Simulation summary

K2PbSe2O8 (R-3m) / DFT-LDA / formation energy -1.32 eV/atom
Ba4SbICl4 (Cm), uniaxially strained by +0.5% along [010] / DFT (PBEsol) / volume 37.1 Å³/atom
CaZrCl6 (Fm-3m) / PET-MAD-S 1.6 (machine-learned potential) / bulk modulus 29 GPa
AgAl3 (P4/nmm) / hybrid DFT (HSE06) (remark: doubtful: it includes the strain energy of another functional's geometry) / formation energy 0.01 eV/atom
Mg6HfZr2In3 (C2/m) / DFT (PBEsol) / bulk modulus 72 GPa
CsBa2TlI6 (R3) / PET-MAD-S 1.6 (machine-learned potential) / volume 54.8 Å³/atom
ordered Mg0.25Hg0.25Zn0.5S (P3m1) / DFT (PBEsol) / lowest optical phonon at the zone centre (negative if imaginary) 27.34 cm⁻¹
Sc2N (R-3m) / rVV10 / volume 16.2 Å³/atom